Simulation summary

AlB2-type TiB2 (P6/mmm), Cr substituting for Ti, 25% Cr / r2SCAN / D(E) averaged from about 0.4 eV below to about 0.4 eV above E_F: 0.209 states/eV per atom / near-E_F spin polarization: 27.77 % / total magnetization of the cell: 1.903 μ_B / highest spin moment of any atom: 2.049 μ_B
YNiAu (P21/c) / PBEsol / D(E) averaged from about 0.4 eV below to about 0.4 eV above E_F: 0.658 states/eV per atom / G_VRH: 36.07 GPa / Young's modulus (Voigt–Reuss–Hill average): 98.25 GPa / isotropic Poisson ratio (VRH): 0.362 / polycrystalline longitudinal sound velocity: 3.982 km s⁻¹ / speed of sound (shear waves, polycrystal): 1.853 km s⁻¹
ZrTi2Pt9 (P4/mmm), Cr-on-Ti substitution, 1 out of 4 / PBEsol (remark: doubtful: the average over energy may be far from the value at the Fermi level itself, and can even change the other way) / D(E) averaged from about 0.4 eV below to about 0.4 eV above E_F: 0.512 states/eV per atom
In2Al2NAs3 (Amm2), neutral antisite Al on the As sublattice (site 1 of 2), periodic cell with 32 atoms / HSE06 / D(E) averaged from about 0.4 eV below to about 0.4 eV above E_F: 0.123 states/eV per atom
Sr3Ta4O12 (Im-3) / TASK (remark: doubtful) / D(E) averaged from about 0.4 eV below to about 0.4 eV above E_F: 0.158 states/eV per atom
TiNb3C2P2 (P3m1) / BEEF-vdW / D(E) averaged from about 0.4 eV below to about 0.4 eV above E_F: 0.291 states/eV per atom
TaW5Mo2 (Pbam) / MS-B86bl / D(E) averaged from about 0.4 eV below to about 0.4 eV above E_F: 0.448 states/eV per atom
LaCoGe3 (I4mm) / PBEsol / D(E) averaged from about 0.4 eV below to about 0.4 eV above E_F: 0.384 states/eV per atom
YPd7 (Fm-3m), Ta-on-Y substitution, 1 out of 4 / AM05 (remark: doubtful) / D(E) averaged from about 0.4 eV below to about 0.4 eV above E_F: 1.038 states/eV per atom
Hf3NbCo2 (P4/mmm) / PBEsol / D(E) averaged from about 0.4 eV below to about 0.4 eV above E_F: 0.924 states/eV per atom
Hf2NiAl3 (P63/mmc), Zr-on-Hf substitution, 1 out of 12 / TASK / D(E) averaged from about 0.4 eV below to about 0.4 eV above E_F: 0.699 states/eV per atom
Ta2NbWS8 (P3m1) / optB88-vdW / D(E) averaged from about 0.4 eV below to about 0.4 eV above E_F: 0.512 states/eV per atom